DFT results

formula & case & functional & remark & nickel-carbon distance in the activated complex (bond being broken) [angstrom] & ν$_{imag}$ of the transition state (magnitude, slab frozen) [cm⁻¹] & Q$_{ads}$^TS (Bader, net) [e] & ZPE(TS) − ZPE(reactant state) [eV] \\
\hline
reaction Ni(CH2CHCH2)(Cp)* → Ni(Cp)* + CH2CHCH2* on Ni-terminated δ-Ni2Si(100) (axes b < a < c) precovered with 13.4 Si per nm² & supercell area of 1.05 nm² & rev-vdW-DF2 & the surface itself rearranges & 2.53 & 79 & -0.69 & -0.04 \\